First-principles data

otherwise H-covered Si(001)-2×1, band of the Si-Cl stretch of Cl bonded to Si (2 modes per cell) at the reacting site after the step SiH2Cl2(g) → SiH2Cl* + Cl* (at the two atoms of one dimer (bare Si and bare Sn)), 2.4 nm² cell; DFT-PBEsol (remark: not checked against measurements; the product may have lower forms); per-cell infrared absorption intensity for light polarized normal to the surface: 39 km/mol
SiO2 (amorphous, dried, strained and exposed Si sites, 1.4 free OH/nm²), band of the umbrella of CH3 bonded to Si (3 modes per cell) at the reacting site after the step O-H* + SiMe3(NMe2) → O-SiMe3* + HNMe2, slab model with a cell area of 1.5 nm²; rev-vdW-DF2 (remark: not checked against measurements; one small patch, and a learned potential made the glass; the product may have lower forms); per-cell infrared absorption intensity for light polarized normal to the surface: 27 km/mol